First-principles data

Within RPBE//r²SCAN+rVV10, bromine-modified amorphous InGaZnO₄ (bare starting surface, 6.0 substitutions/nm², each replacing one O with 2 Br) (1.16 nm^2 surface supercell) (remark: a rebuilt layer, which a real surface needn't reach; one patch of a glass that a learned potential made) is found to have a vacuum level offset between the modified and unmodified surfaces (modified minus unmodified), referenced to the bulk-like region of the slab of 0.65 eV.